LAK on r2SCAN geometries gives an H atom (of a hydroxyl; nearest O at 0.974 and 2.32 Å; its O has Zn at 2.08 Å (which has 4 O), Ga at 2.13 Å (5 O), In at 2.18 Å (5 O)) at interstitial H (charge +1; as a hydroxyl; nearest metals Zn at 2.5 Å, Ga at 2.5 Å, In at 2.6 Å, In at 3.4 Å and In at 3.4 Å) in InGaZnO4 in the amorphous phase (remark: such values missed their lab check, which had only other elements; a learned potential made the glass) a ²H NMR quadrupolar coupling parameter C_Q of 0.276 MHz and a quadrupolar asymmetry parameter ηQ of 0.06.